First-principles data

Task: estimate the DFT (PBEsol) result for SrCdSbF [P4/nmm].
Answer: GH 21.84 GPa, modulus of elasticity (Hill average) 56.82 GPa, c11 102.2 GPa, c12 21.94 GPa and c13 33.80 GPa

Q: What does PET-MAD-S 1.6 (machine-learned potential) give for MgPbSSe [R3m]?
A: The GH is 33.02 GPa, the modulus of elasticity (Hill average) is 83.37 GPa, the c11 is 96.25 GPa, the c12 is 36.53 GPa, the c13 is 39.25 GPa and the c33 is 104.4 GPa.

Q: What does SCAN give for the Cd_Al defect in rhombohedral aluminium trifluoride (substituted fraction x = 1/8)?
A: The calculated maximum gap around the Fermi energy is 7.511 eV and the calculated gap between the highest occupied and lowest unoccupied levels is 0.000 eV.
Experiment gives undoped AlF3 (R-3c) a band gap of 11.0 eV (approximate value).

Task: estimate the DFT (PBE) result for TiTaO4 [I-4m2].
Answer: unit-cell parameter a 3.933 Å, unit-cell parameter c 9.863 Å, crystallographic density Dx 6.374 g/cm³, average nearest-neighbor distance ⟨dNN⟩ 2.008 Å and smallest interatomic separation 2.002 Å

Q: What does PET-OMat-S (machine-learned potential) give for NiAuSn6Bi2 [C2]?
A: The GH is 13.72 GPa, the modulus of elasticity (Hill average) is 37.68 GPa and the Poisson's ratio (Voigt–Reuss–Hill average) is 0.374.

Q: What does DFT (PBE) give for the neutral V_Ta defect (10-fold site) in Ta3GeSi5 [C2] (27-atom supercell)?
A: The average displacement of first-nearest-neighbor atoms away from the defect site is -0.069 Å and the maximum displacement of a host atom from its unrelaxed position is 0.148 Å.

Task: estimate the DFT (PBE) result for the N_O defect (2-fold site) in LaCu2InO4 [C2/m] (+2% biaxial strain in the (001) plane (indexed on the ordered cell), 12.5% N doping).
Answer: unit-cell parameter a 11.92 Å, unit-cell edge length b 3.716 Å, unit-cell parameter c 6.141 Å, mean dopant–nearest-neighbour distance 1.782 Å and volumetric strain based on volume per atom -0.054 %

Task: estimate the DFT (PBEsol) result for Mg2CdZnO4 [Pm].
Answer: unit-cell parameter a 5.320 Å, unit-cell edge length b 3.329 Å, unit-cell parameter c 5.816 Å, crystallographic density Dx 4.682 g/cm³, average nearest-neighbor distance ⟨dNN⟩ 1.990 Å and angle between the a and c axes of the conventional cell 90.42 degrees

Q: What does HSE06 hybrid DFT give for the (11-20) surface of wurtzite InSb [P63mc] (9.2 Å film)?
A: The VBM depth below vacuum is 5.14 eV.
Experimentally, InSb (F-43m) has an ionisation energy of 4.77 eV (photothreshold).

Q: What does DFT-LDA give for a (10-10) film of Sc2In (about 9 Å thick)?
A: The density of states within about 0.2 eV of the Fermi energy is 1.049 states/eV per atom.

Task: estimate the DFT-LDA result for the N_O defect (next to 3 Cd and 1 Sn) in cadmium metastannate [C2/m] (N doping level: 16.7%).
Answer: total spin magnetic moment of the cell 1 μB and maximum atom-resolved spin moment 0.770 μB

Task: estimate the DFT (PBE) result for the (11-20) Si2CGe surface [P3m1] (film 3.4 angstroms in thickness).
Answer: VBM depth below vacuum 4.47 eV